Computed values

We ran r²SCAN+rVV10 on InCl3 on Ir(111) with one fcc-hollow O per four surface Ir atoms in a (2×2) arrangement (non-dissociative adsorption, θ = 0.98 nm⁻²) (remark: partly dissociated, with a bond stretched by over 18%) and found that its shortest bond length between an In atom of the adsorbate and an Ir atom of the surface is 2.66 Å, its shortest bond length between an Cl atom of the adsorbate and an Ir atom of the surface is 2.38 Å and its largest In-Cl bond length change, adsorbed minus free molecule is 0.487 Å.